At the DFT-PBEsol level, In4GaAl3Sb8 (I-4m2) shows an elastic constant C44 of 31.53 GPa, a Poisson's ratio (Voigt–Reuss–Hill average) of 0.281, an empirically estimated Vickers hardness of 3.712 GPa, a longitudinal acoustic velocity (polycrystalline average) of 3.941 km/s, a vt (polycrystal) of 2.176 km/s and an elastic-constant Debye temperature TD of 228.2 K.
According to MACE-MPA-0 (machine-learned potential), Ba5Au2O8 (I4/mmm) has an elastic constant C44 of 19.96 GPa and a Poisson's ratio (Voigt–Reuss–Hill average) of 0.353.
At the EAM (force field) level, CoAl5 (P4/mmm) shows an elastic constant C44 of 38.94 GPa, a Poisson's ratio (Voigt–Reuss–Hill average) of 0.319, a longitudinal acoustic velocity (polycrystalline average) of 6.087 km/s, a vt (polycrystal) of 3.138 km/s and an elastic-constant Debye temperature TD of 418.1 K.
At the PET-MAD-S 1.6 (machine-learned potential) level, LaPdAsF (P4/nmm, #129) (remark: doubtful: it relaxed to a cell whose proportions differ from the given one's by over 8%) shows an elastic constant C44 of 56.40 GPa, a Poisson's ratio (Voigt–Reuss–Hill average) of 0.324, a longitudinal acoustic velocity (polycrystalline average) of 4.356 km/s, a vt (polycrystal) of 2.223 km/s and an elastic-constant Debye temperature TD of 282.6 K.
According to PET-OMAD-S+D3(BJ) (machine-learned potential), TiAs2S6 (R3, #146) has an elastic constant C44 of 13.27 GPa, an ω_max(Γ) of the simulation cell of 410.3 cm-1 and a Poisson's ratio (Voigt–Reuss–Hill average) of 0.125.
At the PET-OMat-S (machine-learned potential) level, ScKTe2 (P-3m1) shows an elastic constant C44 of 17.33 GPa, a Poisson's ratio (Voigt–Reuss–Hill average) of 0.241, a longitudinal acoustic velocity (polycrystalline average) of 3.580 km/s, a vt (polycrystal) of 2.092 km/s and an elastic-constant Debye temperature TD of 214.6 K.
At the PET-MAD-S 1.6 (machine-learned potential) level, Ti4AuSiC2 (P-6m2, #187) shows an elastic constant C44 of 88.91 GPa, a Poisson's ratio (Voigt–Reuss–Hill average) of 0.268, a longitudinal acoustic velocity (polycrystalline average) of 6.185 km/s, a vt (polycrystal) of 3.483 km/s and an elastic-constant Debye temperature TD of 486.6 K.
According to PET-OMat-S (machine-learned potential), ordered Zn0.4Cd0.6Te (I-4m2, #119) has an elastic constant C44 of 22.29 GPa, a Poisson's ratio (Voigt–Reuss–Hill average) of 0.312, a longitudinal acoustic velocity (polycrystalline average) of 3.264 km/s, a vt (polycrystal) of 1.705 km/s and an elastic-constant Debye temperature TD of 176.2 K.
At the MACE-MPA-0 (machine-learned potential) level, PtCdAg2 (P4mm, #99) shows an elastic constant C44 of 46.54 GPa, a Poisson's ratio (Voigt–Reuss–Hill average) of 0.344, a longitudinal acoustic velocity (polycrystalline average) of 3.425 km/s, a vt (polycrystal) of 1.670 km/s and an elastic-constant Debye temperature TD of 213.6 K.
At the PET-OMAD-S+D3(BJ) (machine-learned potential) level, Rb4HgSb2 (R-3m) shows an elastic constant C44 of 6.09 GPa, a Poisson's ratio (Voigt–Reuss–Hill average) of 0.288, a longitudinal acoustic velocity (polycrystalline average) of 2.415 km/s, a vt (polycrystal) of 1.319 km/s and an elastic-constant Debye temperature TD of 123.8 K.
At the EAM (force field) level, TaPt (P4/nmm, #129) (remark: doubtful: it relaxed to a cell whose proportions differ from the given one's by over 8%) shows an elastic constant C44 of 78.20 GPa and a Poisson's ratio (Voigt–Reuss–Hill average) of 0.391.
According to SevenNet-0 (machine-learned potential), InAl4BP6 (P3m1, #156) has an elastic constant C44 of 14.67 GPa, a Poisson's ratio (Voigt–Reuss–Hill average) of 0.364, an empirically estimated Vickers hardness of 3.606 GPa, a longitudinal acoustic velocity (polycrystalline average) of 6.206 km/s, a vt (polycrystal) of 2.871 km/s and an elastic-constant Debye temperature TD of 354.5 K.
At the PET-OMat-S (machine-learned potential) level, Ta4Pt3 (P6/mmm, #191) shows an elastic constant C44 of 77.12 GPa, a Poisson's ratio (Voigt–Reuss–Hill average) of 0.277, a longitudinal acoustic velocity (polycrystalline average) of 4.663 km/s, a vt (polycrystal) of 2.591 km/s and an elastic-constant Debye temperature TD of 333.8 K.
According to HSE03+SOC, MgPtAs (F-43m) has an elastic constant C44 of 29.84 GPa, a Poisson's ratio (Voigt–Reuss–Hill average) of 0.388, a longitudinal acoustic velocity (polycrystalline average) of 4.067 km/s, a vt (polycrystal) of 1.740 km/s and an elastic-constant Debye temperature TD of 221.4 K.
According to MACE-MPA-0+D3(BJ) (machine-learned potential), GaNbO4 (I-4m2) has an elastic constant C44 of 38.61 GPa, a Poisson's ratio (Voigt–Reuss–Hill average) of 0.376, a longitudinal acoustic velocity (polycrystalline average) of 6.819 km/s, a vt (polycrystal) of 3.038 km/s and an elastic-constant Debye temperature TD of 439.6 K.
At the PET-OMat-S (machine-learned potential) level, Ag2CuIn (P4/mmm) shows an elastic constant C44 of 30.63 GPa and a Poisson's ratio (Voigt–Reuss–Hill average) of 0.383.
According to Stillinger-Weber (force field), Cd6ZnSe7 (R3m, #160) has an elastic constant C44 of 26.83 GPa, a Poisson's ratio (Voigt–Reuss–Hill average) of 0.267, a longitudinal acoustic velocity (polycrystalline average) of 4.105 km/s, a vt (polycrystal) of 2.314 km/s and an elastic-constant Debye temperature TD of 255.8 K.
At the rev-vdW-DF2 level, Li2RhSb (F-43m, #216) shows an elastic constant C44 of 55.25 GPa, a Poisson's ratio (Voigt–Reuss–Hill average) of 0.354, a longitudinal acoustic velocity (polycrystalline average) of 4.261 km/s, a vt (polycrystal) of 2.027 km/s and an elastic-constant Debye temperature TD of 270.1 K.
According to EAM (force field), TiPt6Pd (P4/mmm, #123) has an elastic constant C44 of 72.29 GPa, a Poisson's ratio (Voigt–Reuss–Hill average) of 0.397, a longitudinal acoustic velocity (polycrystalline average) of 4.254 km/s, a vt (polycrystal) of 1.761 km/s and an elastic-constant Debye temperature TD of 239.5 K.
According to DFT-PBEsol, CrAg3Te4 (P-43m, #215) has an elastic constant C44 of 4.34 GPa, a maximum site-projected spin moment of 1.863 μ_B, a Poisson's ratio (Voigt–Reuss–Hill average) of 0.368, a longitudinal acoustic velocity (polycrystalline average) of 2.149 km/s, a vt (polycrystal) of 0.981 km/s and an elastic-constant Debye temperature TD of 104.1 K.
According to DFT-PBEsol, CdFe2SiP (I4mm, #107) has an elastic constant C44 of 28.35 GPa and a Poisson's ratio (Voigt–Reuss–Hill average) of 0.386.
According to PET-OMat-S (machine-learned potential), Nb3Co2Al3 (P-62m, #189) has an elastic constant C44 of 37.57 GPa, a Poisson's ratio (Voigt–Reuss–Hill average) of 0.377, a longitudinal acoustic velocity (polycrystalline average) of 5.745 km/s, a vt (polycrystal) of 2.556 km/s and an elastic-constant Debye temperature TD of 343.9 K.
At the PET-OMAD-S (machine-learned potential) level, CaHfTiPt2 (I-4m2, #119) shows an elastic constant C44 of 23.80 GPa, a Poisson's ratio (Voigt–Reuss–Hill average) of 0.389, a longitudinal acoustic velocity (polycrystalline average) of 3.851 km/s, a vt (polycrystal) of 1.640 km/s and an elastic-constant Debye temperature TD of 200.0 K.
At the PET-OMAD-S (machine-learned potential) level, ordered ScP0.5As0.5 (R-3m, #166) shows an elastic constant C44 of 74.22 GPa, a Poisson's ratio (Voigt–Reuss–Hill average) of 0.246, a longitudinal acoustic velocity (polycrystalline average) of 6.161 km/s, a vt (polycrystal) of 3.574 km/s and an elastic-constant Debye temperature TD of 442.8 K.